Simulation summary

formula, symmetry, functional, DOS within ~0.4 eV of E_F [states/eV per atom]
monoclinic Ga3PAs2, No. 12, LDA, 0.483